Simulation summary

| formula | space group | system | theory | remark | result |
|---|---|---|---|---|---|
| rhombohedral perovskite LaAlO3 | - | Cl_O defect | r²SCAN | - | Q_Bader(Cl), q = +1 -0.84 e |
| BN | F-43m | Cl on N's site | r²SCAN | - | Q_Bader(Cl), q = +2 -0.82 e; Q_Bader(Cl), q = +1 -0.81 e; Q_Bader(Cl), q = 0 -0.81 e; Q_Bader(Cl), q = -1 -0.80 e; Q_Bader(Cl), q = -2 -0.81 e |
| alpha-Al2O3 | R-3c, No. 167 | Cl_i defect | r²SCAN | - | Q_Bader(Cl), q = +3 0.89 e |
| orthorhombic C1 N4 Si2 | Aea2, No. 41 | Cl_i defect | r²SCAN | - | Q_Bader(Cl), q = +1 0.05 e; Q_Bader(Cl), q = 0 -0.33 e; Q_Bader(Cl), q = -1 -0.44 e |
| Cl adatom on free-standing monolayer GaSe | - | - | HSE06 | such sites, shapes and spins missed their lab check | Bader charge of Cl for the defect in charge state 0 -0.61 e; total magnetic moment (spin only) in charge state -1 0.0 μ_B; nearest-neighbor distance of the Cl atom (to Ga) in the -1 charge state 2.21 angstrom; Cl height above the top atomic layer in charge state -1 2.71 angstrom; Bader charge of Cl for the defect in charge state -1 -0.64 e |
| YAG (Y3Al5O12) | Ia-3d | Cl on O's site | r²SCAN | - | Q_Bader(Cl), q = +1 -0.86 e |
| zinc-blende CdS | F-43m, No. 216 | Cl_i defect | r²SCAN | - | Q_Bader(Cl), q = +1 -0.33 e; Q_Bader(Cl), q = -1 -0.66 e |
| alpha-Ga2O3 | R-3c | interstitial Cl | r²SCAN | - | Q_Bader(Cl), q = +5 1.94 e; Q_Bader(Cl), q = +3 0.87 e; Q_Bader(Cl), q = +1 -0.63 e |
| B-Nb2O5 | C2/c | interstitial Cl | r²SCAN | - | Q_Bader(Cl), q = +5 1.93 e; Q_Bader(Cl), q = +1 0.24 e; Q_Bader(Cl), q = -1 -0.55 e |
| Cl_C in the Ti3AlC(001)–m-HfO2(001)–Ti3AlC(001) capacitor stack | - | N = 7.5×10¹³ cm⁻², inside the electrode at 0.8 Å from interface 1, first shell of 6 Ti | r²SCAN | one site in one model; the defect moves or rebonds away from this site; unstable Bader basins | Q_Bader(Cl) -1.20 e |
| zinc-blende AlP | F-43m | Cl on P's site | r²SCAN | - | Q_Bader(Cl), q = +2 -0.93 e; Q_Bader(Cl), q = +1 -0.97 e; Q_Bader(Cl), q = 0 -0.94 e |
| cubic BAs | F-43m | interstitial Cl | r²SCAN | this charge state isn't settled | Q_Bader(Cl), q = 0 -0.73 e |
| sinoite (Si2ON2) | - | Cl_N defect | r²SCAN | - | Q_Bader(Cl), q = +2 -0.83 e; Q_Bader(Cl), q = 0 -0.81 e; Q_Bader(Cl), q = -1 -0.75 e; Q_Bader(Cl), q = -2 -0.75 e |
| MgAl2O4 spinel | - | Cl_O defect | r²SCAN | - | Q_Bader(Cl), q = +1 -0.91 e |
| cubic Mg1 O1 | Fm-3m, No. 225 | Cl_O defect | r²SCAN | - | Q_Bader(Cl), q = +1 -0.95 e |
| rhombohedral BaTiO3 | - | Cl_i defect | r²SCAN | this charge state isn't settled | Q_Bader(Cl), q = +4 0.85 e |